1. amorphous InGaZnO4 cooled from the melt at 3 K/ps, 17 O atoms (those within 4 Å of the defect) at an O vacancy holding one H (charge -1; as H on metal; the missing O was bonded to 2 Ga and 2 Zn; nearest metals Zn at 1.3 Å, Zn at 1.6 Å, Ga at 2.3 Å, In at 2.8 Å and Ga at 3.2 Å): r²SCAN (remark: not checked against measurements; a learned potential made the glass; it may ionize in a larger cell; metals trap two of the electrons, and in HSE06 such forms are almost never as stable as charge +1; without the cell's charged background, about 0.2 eV higher per unit of positive charge) mean O 1s binding energy shift in the initial-state approximation, relative to the same atoms without the defect -0.16 eV
2. amorphous In-Ga-Zn oxide (In:Ga:Zn = 1:3:6), 84 O atoms, defect-free, quenched sample 3: r²SCAN (remark: not checked against measurements; a learned potential made the glass) mean initial-state ΔEB(O 1s) of the 8 atoms bonded to 1 In, 1 Ga and 2 Zn (vs. mean of all O) 0.10 eV, initial-state O 1s core-electron binding energy (CEBE) relative to the mean of all O atoms, averaged across the 3 with bonds to 1 In and 2 Zn -0.28 eV, initial-state O 1s core-electron binding energy (CEBE) relative to the mean of all O atoms, averaged across the 9 with bonds to 1 In and 3 Zn -0.18 eV, mean O 1s core-level binding-energy shift in the initial-state approximation for the 3 sites bonded to 3 Zn, with respect to the mean of all O sites -0.43 eV, mean O 1s core-level binding-energy shift in the initial-state approximation for the 3 sites bonded to 4 Zn, with respect to the mean of all O sites -0.18 eV
3. a-In–Ga–Zn–O with cation ratio In:Ga:Zn = 4:1:1, 12 O atoms (those within 4 Å of the defect) at an O vacancy holding one H (charge +1; as H on metal; the missing O was bonded to 3 In and 1 Ga; nearest metals In at 2.2 Å, In at 2.3 Å, Zn at 2.8 Å, In at 2.8 Å and Ga at 3.3 Å): r²SCAN (remark: not checked against measurements; a learned potential made the glass; without the cell's charged background, about 0.2 eV higher per unit of positive charge) mean O 1s binding energy shift in the initial-state approximation, relative to the same atoms without the defect 0.04 eV
4. a-In–Ga–Zn–O with cation ratio In:Ga:Zn = 1:2:1, 11 non-hydroxyl O atoms (those within 4 Å of the defect) at interstitial H (charge +1; as a hydroxyl; nearest metals Zn at 2.4 Å, In at 2.6 Å, In at 2.6 Å, Ga at 2.9 Å and Ga at 3.0 Å): r²SCAN (remark: not checked against measurements; a learned potential made the glass; without the cell's charged background, about 0.2 eV higher per unit of positive charge) mean O 1s binding energy shift in the initial-state approximation, relative to the same atoms without the defect 0.09 eV
5. a-In–Ga–Zn–O with cation ratio In:Ga:Zn = 1:1:4, 12 non-hydroxyl O atoms (those within 4 Å of the defect) at interstitial H (charge -1; as a hydroxyl; nearest metals Zn at 2.5 Å, In at 2.5 Å, Zn at 2.6 Å, Zn at 2.6 Å and In at 2.7 Å): r²SCAN (remark: not checked against measurements; a learned potential made the glass; it may ionize in a larger cell; metals trap two of the electrons, and in HSE06 such forms are almost never as stable as charge +1; includes a lasting rearrangement of the glass; without the cell's charged background, about 0.2 eV higher per unit of positive charge) mean O 1s binding energy shift in the initial-state approximation, relative to the same atoms without the defect 0.12 eV
6. amorphous ternary oxide containing gallium and zinc in a mole ratio of 1 to 2, 12 O atoms (those within 4 Å of the defect) at interstitial H (charge -1; as H on metal; nearest metals Ga at 1.6 Å, Zn at 1.8 Å, Zn at 2.8 Å, Ga at 2.9 Å and Ga at 2.9 Å): r²SCAN (remark: not checked against measurements; a learned potential made the glass; usually not the lowest form at this charge; without the cell's charged background, about 0.2 eV higher per unit of positive charge) mean O 1s binding energy shift in the initial-state approximation, relative to the same atoms without the defect -0.15 eV
7. non-crystalline HfO2 layer over a non-crystalline InGa3Zn2O8 underlayer, model's 2 O atoms bonded to two Zn, one Hf and one In in the amorphous InGa3Zn2O8 in a stack: PBEsol on HSE06 geometries (remark: atoms' shifts narrowly missed their lab check; one small model of the interface) average initial-state oxygen 1s core-level binding energy shift with respect to the mean line position within the amorphous InGa3Zn2O8 -0.59 eV, min ΔEB(O 1s, initial state) relative to the amorphous InGa3Zn2O8 interior mean -0.77 eV, maximum O 1s binding-energy shift in the initial-state approximation, referenced to the mean in the amorphous InGa3Zn2O8 interior -0.42 eV
8. a-In–Ga–Zn–O with cation ratio In:Ga:Zn = 10:1:1, 11 non-hydroxyl O atoms (those within 4 Å of the defect) at interstitial H (charge -1; as a hydroxyl; nearest metals In at 2.6 Å, In at 2.6 Å, In at 2.8 Å, In at 2.9 Å and In at 3.0 Å): r²SCAN (remark: not checked against measurements; a learned potential made the glass; it may ionize in a larger cell; metals trap two of the electrons, and in HSE06 such forms are almost never as stable as charge +1; includes a lasting rearrangement of the glass; without the cell's charged background, about 0.2 eV higher per unit of positive charge) mean O 1s binding energy shift in the initial-state approximation, relative to the same atoms without the defect -0.07 eV
9. non-crystalline Al2O3 layer over a non-crystalline In3GaZn2O8 underlayer, model's 48 O atoms bonded to three Al in the amorphous Al2O3 in a stack: PBEsol on HSE06 geometries (remark: atoms' shifts narrowly missed their lab check; one small model of the interface; includes this model's interface dipole) average initial-state oxygen 1s core-level binding energy shift with respect to the mean line position within the amorphous In3GaZn2O8 -0.47 eV, min ΔEB(O 1s, initial state) relative to the amorphous In3GaZn2O8 interior mean -1.57 eV, maximum O 1s binding-energy shift in the initial-state approximation, referenced to the mean in the amorphous In3GaZn2O8 interior 0.27 eV
10. a-In–Ga–Zn–O with cation ratio In:Ga:Zn = 1:3:2, 12 O atoms (those within 4 Å of the defect) at an O vacancy (charge +2; the missing O was bonded to 1 In, 1 Ga and 2 Zn; nearest metals In at 2.4 Å, Zn at 2.5 Å, Zn at 2.8 Å, Ga at 3.0 Å and Ga at 3.3 Å): r²SCAN (remark: not checked against measurements; a learned potential made the glass; without the cell's charged background, about 0.2 eV higher per unit of positive charge) mean O 1s binding energy shift in the initial-state approximation, relative to the same atoms without the defect 0.17 eV
11. a-In–Ga–Zn–O with cation ratio In:Ga:Zn = 5:1:6, 12 O atoms (those within 4 Å of the defect) at an O vacancy holding one H (charge -1; as H on metal; the missing O was bonded to 2 In and 2 Zn; nearest metals Zn at 2.0 Å, Zn at 2.1 Å, In at 2.1 Å, In at 2.3 Å and In at 3.7 Å): r²SCAN (remark: not checked against measurements; a learned potential made the glass; metals trap two of the electrons, and in HSE06 such forms are almost never as stable as charge +1; includes a lasting rearrangement of the glass; without the cell's charged background, about 0.2 eV higher per unit of positive charge) mean O 1s binding energy shift in the initial-state approximation, relative to the same atoms without the defect 0.06 eV
12. a-In–Ga–Zn–O with cation ratio In:Ga:Zn = 2:1:1, 18 O atoms (those within 4 Å of the defect) at an O vacancy holding two H (charge 0; as two H on metals; the missing O was bonded to 3 In and 1 Zn; nearest metals In at 2.0 Å, In at 2.2 Å, In at 2.3 Å, Zn at 3.1 Å and Ga at 3.6 Å): r²SCAN (remark: not checked against measurements; a learned potential made the glass) mean O 1s binding energy shift in the initial-state approximation, relative to the same atoms without the defect 0.12 eV
13. amorphous-phase In2O3, 12 non-hydroxyl O atoms (those within 4 Å of the defect) at interstitial H (charge +1; as a hydroxyl; nearest metals In at 2.7 Å, In at 2.7 Å, In at 2.8 Å, In at 3.1 Å and In at 3.3 Å): r²SCAN (remark: not checked against measurements; a learned potential made the glass; includes a lasting rearrangement of the glass; without the cell's charged background, about 0.2 eV higher per unit of positive charge) mean O 1s binding energy shift in the initial-state approximation, relative to the same atoms without the defect -0.07 eV
14. Mo(110)/m-HfO2(010)/Mo(110) (+5.6 O/nm²), model's 48 O atoms bonded to four Hf in the monoclinic HfO2(010) in a stack: PBEsol on r²SCAN geometries (remark: atoms' shifts narrowly missed their lab check; one small model of the interface; the shift's zero is unsure by a few tenths of an eV) mean initial-state O 1s chemical shift referenced to the average binding energy in monoclinic HfO2(010) between 3 and 5.5 Å from the metal 0.24 eV, lowest initial-state O 1s XPS chemical shift, referenced to the average peak position in monoclinic HfO2(010) between 3 and 5.5 Å from the metal 0.03 eV, highest O 1s binding energy shift excluding final-state effects, measured from the average line 3 to 5.5 Å away from the metal in monoclinic HfO2(010) 0.55 eV
15. film of Hf0.5Zr0.5O2 on SiO2-covered Si(001), model's 2 O atoms bonded to two Zr and one Si in the amorphous Hf0.5Zr0.5O2 in a stack: PBEsol on HSE06 geometries (remark: atoms' shifts narrowly missed their lab check; one small model of the interface; includes this model's interface dipole) mean O 1s core-electron binding energy (CEBE) shift in the initial-state picture, relative to the mean CEBE inside the amorphous SiO2 atop the channel 0.31 eV, lowest oxygen 1s binding-energy shift without final-state effects, measured from the mean line position inside the amorphous SiO2 on the channel's upper surface 0.27 eV, maximum initial-state O 1s core-level shift relative to the mean line inside the amorphous SiO2 on the upper face of the channel 0.34 eV
16. amorphous In-Zn oxide (In:Zn = 1:3), 12 O atoms (those within 4 Å of the defect) at interstitial H (charge -1; as H on metal; nearest metals Zn at 1.7 Å, Zn at 1.8 Å, Zn at 2.5 Å, Zn at 2.6 Å and Zn at 3.0 Å): r²SCAN (remark: not checked against measurements; a learned potential made the glass; usually not the lowest form at this charge; includes a lasting rearrangement of the glass; without the cell's charged background, about 0.2 eV higher per unit of positive charge) mean O 1s binding energy shift in the initial-state approximation, relative to the same atoms without the defect -0.08 eV
17. cation-terminated In0.5Ga0.5As(001) capped with Al2O3, model's 8 O atoms bonded to one Al, one Ga and one In in the amorphous Al2O3 in a stack: PBEsol on HSE06 geometries (remark: atoms' shifts narrowly missed their lab check; one small model of the interface; the alloy is an ordered stand-in) average initial-state oxygen 1s core-level binding energy shift with respect to the mean line position within the amorphous Al2O3 0.49 eV, min ΔEB(O 1s, initial state) relative to the amorphous Al2O3 interior mean 0.02 eV, maximum O 1s binding-energy shift in the initial-state approximation, referenced to the mean in the amorphous Al2O3 interior 1.00 eV
18. orthorhombic-phase Hf0.5Zr0.5O2 layer contacted on both sides by W(001), with oxygen added at 6.0 atoms nm⁻², model's 2 O atoms bonded to one Hf and one W in the orthorhombic Hf0.5Zr0.5O2 in a stack: PBEsol on r²SCAN geometries (remark: atoms' shifts narrowly missed their lab check; one small model of the interface; the stack has a lower, rebuilt form; the shift's zero is unsure by a few tenths of an eV) mean initial-state O 1s binding-energy shift (relative to the mean line 3 to 5.5 Å from the metal in the orthorhombic Hf0.5Zr0.5O2) -0.08 eV, lowest initial-state O 1s binding-energy shift (relative to the mean line 3 to 5.5 Å from the metal in the orthorhombic Hf0.5Zr0.5O2) -0.20 eV, highest initial-state O 1s binding-energy shift (relative to the mean line 3 to 5.5 Å from the metal in the orthorhombic Hf0.5Zr0.5O2) 0.03 eV
19. amorphous ternary oxide containing gallium and zinc in a mole ratio of 1 to 1, 14 non-hydroxyl O atoms (those within 4 Å of the defect) at interstitial H (charge +1; as a hydroxyl; nearest metals Ga at 2.3 Å, Zn at 2.3 Å, Ga at 2.4 Å, Ga at 2.6 Å and Zn at 2.8 Å): r²SCAN (remark: not checked against measurements; a learned potential made the glass; without the cell's charged background, about 0.2 eV higher per unit of positive charge) mean O 1s binding energy shift in the initial-state approximation, relative to the same atoms without the defect 0.20 eV
20. amorphous Ga-Zn oxide (Ga:Zn = 1:5), 12 O atoms (those within 4 Å of the defect) at interstitial H (charge -1; as H on metal; nearest metals Ga at 1.6 Å, Zn at 2.0 Å, Zn at 2.8 Å, Zn at 2.9 Å and Zn at 3.1 Å): r²SCAN (remark: not checked against measurements; a learned potential made the glass; usually not the lowest form at this charge; includes a lasting rearrangement of the glass; without the cell's charged background, about 0.2 eV higher per unit of positive charge) mean O 1s binding energy shift in the initial-state approximation, relative to the same atoms without the defect -0.06 eV
21. amorphous In-Ga-Zn oxide (In:Ga:Zn = 3:1:2), 14 O atoms (those within 4 Å of the defect) at an O vacancy holding one H (charge +1; as H on metal; the missing O was bonded to 1 In and 3 Zn; nearest metals Zn at 2.0 Å, In at 2.1 Å, Zn at 2.4 Å, Zn at 2.5 Å and Zn at 3.4 Å): r²SCAN (remark: not checked against measurements; a learned potential made the glass; without the cell's charged background, about 0.2 eV higher per unit of positive charge) mean O 1s binding energy shift in the initial-state approximation, relative to the same atoms without the defect 0.16 eV
22. amorphous ternary oxide containing gallium and zinc in a mole ratio of 5 to 1, 22 O atoms (those within 4 Å of the defect) at an O vacancy holding one H (charge -1; as H on metal; the missing O was bonded to 2 Ga and 2 Zn; nearest metals Ga at 1.4 Å, Ga at 1.7 Å, Ga at 2.1 Å, Ga at 3.0 Å and Ga at 3.6 Å): r²SCAN (remark: not checked against measurements; a learned potential made the glass; metals trap two of the electrons, and in HSE06 such forms are almost never as stable as charge +1; without the cell's charged background, about 0.2 eV higher per unit of positive charge) mean O 1s binding energy shift in the initial-state approximation, relative to the same atoms without the defect -0.13 eV
23. a-In–Ga–Zn–O with cation ratio In:Ga:Zn = 2:2:1, 10 non-hydroxyl O atoms (those within 4 Å of the defect) at interstitial H (charge -1; as a hydroxyl; nearest metals In at 2.6 Å, Ga at 2.7 Å, In at 2.8 Å, In at 2.9 Å and In at 2.9 Å): r²SCAN (remark: not checked against measurements; a learned potential made the glass; the structure isn't a minimum in HSE06; metals trap two of the electrons, and in HSE06 such forms are almost never as stable as charge +1; includes a lasting rearrangement of the glass; without the cell's charged background, about 0.2 eV higher per unit of positive charge) mean O 1s binding energy shift in the initial-state approximation, relative to the same atoms without the defect -0.09 eV
24. a-In–Ga–Zn–O with cation ratio In:Ga:Zn = 4:2:3, 10 non-hydroxyl O atoms (those within 4 Å of the defect) at interstitial H (charge +1; as a hydroxyl; nearest metals Zn at 2.4 Å, In at 2.5 Å, Zn at 2.6 Å, In at 2.7 Å and Ga at 3.0 Å): r²SCAN (remark: not checked against measurements; a learned potential made the glass; without the cell's charged background, about 0.2 eV higher per unit of positive charge) mean O 1s binding energy shift in the initial-state approximation, relative to the same atoms without the defect 0.17 eV
25. orthorhombic-phase Hf0.5Zr0.5O2 with TiN(111) top and bottom electrodes and 5.6 O atoms added per nm², model's 24 O atoms bonded to two Zr and one Hf in the orthorhombic Hf0.5Zr0.5O2 in a stack: PBEsol on r²SCAN geometries (remark: atoms' shifts narrowly missed their lab check; one small model of the interface; the oxide has a head-to-head domain wall; the shift's zero is unsure by a few tenths of an eV) mean initial-state O 1s binding-energy shift (relative to the mean line 3 to 5.5 Å from the metal in the orthorhombic Hf0.5Zr0.5O2) -0.43 eV, lowest initial-state O 1s binding-energy shift (relative to the mean line 3 to 5.5 Å from the metal in the orthorhombic Hf0.5Zr0.5O2) -0.66 eV, highest initial-state O 1s binding-energy shift (relative to the mean line 3 to 5.5 Å from the metal in the orthorhombic Hf0.5Zr0.5O2) -0.32 eV
26. amorphous ternary oxide containing indium and gallium in a mole ratio of 1 to 5, 11 O atoms (those within 4 Å of the defect) at an O vacancy (charge 0; the missing O was bonded to 1 In and 3 Ga; nearest metals Ga at 1.3 Å, In at 2.2 Å, Ga at 2.4 Å, Ga at 3.0 Å and In at 3.5 Å): r²SCAN (remark: not checked against measurements; a learned potential made the glass) mean O 1s binding energy shift in the initial-state approximation, relative to the same atoms without the defect -0.11 eV
27. amorphous Ga2O3, 14 O atoms (those within 4 Å of the defect) at an O vacancy (charge +2; the missing O was bonded to 3 Ga; nearest metals Ga at 2.0 Å, Ga at 2.1 Å, Ga at 2.7 Å, Ga at 3.0 Å and Ga at 3.0 Å): r²SCAN (remark: not checked against measurements; a learned potential made the glass; without the cell's charged background, about 0.2 eV higher per unit of positive charge) mean O 1s binding energy shift in the initial-state approximation, relative to the same atoms without the defect 0.27 eV
28. amorphous SiO2 on (-201) β-Ga2O3, model's 64 O atoms bonded to three Ga in the β-Ga2O3 in a stack: PBEsol on HSE06 geometries (remark: atoms' shifts narrowly missed their lab check; one small model of the interface) mean initial-state O 1s binding-energy shift (relative to the mean line inside the β-Ga2O3) -0.17 eV, lowest initial-state O 1s binding-energy shift (relative to the mean line inside the β-Ga2O3) -1.18 eV, highest initial-state O 1s binding-energy shift (relative to the mean line inside the β-Ga2O3) 0.36 eV
29. orthorhombic HfO2(100) slab supported on non-crystalline SiO2, model's 38 O atoms bonded to three Hf in the orthorhombic HfO2 in a stack: PBEsol on HSE06 geometries (remark: atoms' shifts narrowly missed their lab check; one small model of the interface) mean initial-state O 1s binding-energy shift (relative to the mean line inside the orthorhombic HfO2) -0.16 eV, lowest initial-state O 1s binding-energy shift (relative to the mean line inside the orthorhombic HfO2) -0.47 eV, highest initial-state O 1s binding-energy shift (relative to the mean line inside the orthorhombic HfO2) 0.17 eV
30. amorphous ternary oxide containing indium and gallium in a mole ratio of 1 to 1, 12 O atoms (those within 4 Å of the defect) at an O vacancy holding one H (charge +1; as H on metal; the missing O was bonded to 1 In and 2 Ga; nearest metals Ga at 1.8 Å, In at 2.0 Å, Ga at 2.7 Å, Ga at 3.0 Å and In at 3.2 Å): r²SCAN (remark: not checked against measurements; a learned potential made the glass; without the cell's charged background, about 0.2 eV higher per unit of positive charge) mean O 1s binding energy shift in the initial-state approximation, relative to the same atoms without the defect 0.01 eV
31. amorphous HfO2 between Ti3AlC(001) electrodes, model's 2 O atoms bonded to two Hf and one Al in the amorphous HfO2 in a stack: PBEsol on r²SCAN geometries (remark: atoms' shifts narrowly missed their lab check; one small model of the interface; the stack's own moments are left out; the shift's zero is unsure by a few tenths of an eV) mean O 1s binding energy shift in the initial-state approximation, relative to the average binding energy in amorphous HfO2 at 3–5.5 Å from the metal -0.42 eV, min. initial-state O 1s BE shift vs. the mean BE in a-HfO2, 3–5.5 Å from the metal -0.75 eV, maximum initial-state O 1s binding energy minus the mean value in the amorphous HfO2 layer 3–5.5 Å from the metal -0.09 eV
32. non-crystalline Al2O3 layer over a non-crystalline InGaZn4O7 underlayer, model's 9 O atoms bonded to three Zn and one Ga in the amorphous InGaZn4O7 in a stack: PBEsol on HSE06 geometries (remark: atoms' shifts narrowly missed their lab check; one small model of the interface) average initial-state oxygen 1s core-level binding energy shift with respect to the mean line position within the amorphous InGaZn4O7 0.06 eV, min ΔEB(O 1s, initial state) relative to the amorphous InGaZn4O7 interior mean -0.41 eV, maximum O 1s binding-energy shift in the initial-state approximation, referenced to the mean in the amorphous InGaZn4O7 interior 0.57 eV